DFT results

Calculations on the reaction Si(CH3)2(N(C(CH3)(NCH3))(CH3))* → Si(CH3)(N(C(CH3)(NCH3))(CH3))* + CH3* on Ir(111) with r2SCAN+rVV10//rev-vdW-DF2 (remark: not checked against measurements) yield a surface reaction energy ΔE, each adsorbate in its own cell of -0.52 eV.

Calculations on Al$_2$O$_3$/Si(001) interface with a nearby oxygen vacancy (1.4 Å into the amorphous Al2O3 from interface 1, the upper (001) face of Si against Al2O3, at a site bonded to 2 Al + 1 Si) with TASK (remark: one site in one model; one charge is only metastable; a lower structure may be missing; the same calculation in HSE06 missed its lab check) yield a Fermi energy relative to the Si VBM at which charge states +2 and +1 are equally stable of -0.25 eV.

With r2SCAN+rVV10, we obtain for HF/SiO$_2$(0001) (α-quartz, 1.4 molecules nm⁻² adsorbed on the clean siloxane-bridged surface) (1.44 nm² cell) (remark: a rebuilt layer, which a real surface needn't reach) a change in vacuum level on surface modification, aligned to the potential in the slab interior of -0.04 eV.

With BEEF-vdW on rev-vdW-DF2 geometries, we obtain for an ordered monolayer of the phosphonic acid C11H25O3P (R-PO(OH)2 → RPO3H* + ½ H2, R = undecyl) on bare Co(0001) (remark: not checked against measurements; a small difference, which magnifies errors) a differential reaction energy per molecule from 3.17 to 3.81 molecules/nm² (negative = favorable) of -0.1 eV and a differential reaction energy per molecule from 3.81 to 4.76 molecules/nm² (negative = favorable) of -3.4 eV.

Calculations on a free-standing (001) film of 2 cation layers cut from polar orthorhombic (Pca21) ZrO2 (polar axis c, with 1 × (OH⁻ added on the positive face and H⁺ added on the negative face) per 27 Å² cell) with r2SCAN on r2SCAN+rVV10 geometries (remark: not checked against measurements) yield an E(parent bulk) − E(monoclinic P21/c bulk) of 50.0 meV per cation.

With HSE06 on r2SCAN+rVV10 geometries, we obtain for zinc-blende-type ZnO alloyed with Na and Sc at cation fractions of 4.17% and 4.17%, respectively (stress-free, one quasi-random Zn44Na2Sc2O48 cell) (remark: not checked against measurements) a highest occupied level relative to that of the wurtzite phase, aligned at the anions of 0.37 eV and a lowest unoccupied level relative to that of the wurtzite phase, aligned at the anions of -0.14 eV.

With harmonic transition-state theory on rev-vdW-DF2, we obtain for the reaction TiBr4* → TiBr3* + Br* on Si-terminated C54-TiSi2(111) precovered with 8.8 Si per nm² (1.36 nm² cell) (remark: this method missed its lab check on clean surfaces' barriers; may be too fast, as any rise to the separated fragments isn't counted) a log10 of the forward rate constant in s⁻¹ at 200 °C of 9.3, a log10 of the forward rate constant in s⁻¹ at 300 °C of 9.9, a log10 of the forward rate constant in s⁻¹ at 400 °C of 10.3 and a log10 of the reactive sticking probability at 300 °C of -1.3.

Calculations on an O atom (bonded to 3 Ga; 3.38 Å from the defect) at an O vacancy (charge 0; the missing O was bonded to 4 Ga; nearest metals Ga at 1.5 Å, Ga at 1.8 Å, Ga at 2.3 Å, Ga at 2.3 Å and Ga at 3.4 Å) in amorphous Ga2O3 with HSE06 on r2SCAN geometries (remark: such values missed their lab check; a learned potential made the glass) yield a ¹⁷O quadrupolar coupling constant C_Q of 5.81 MHz.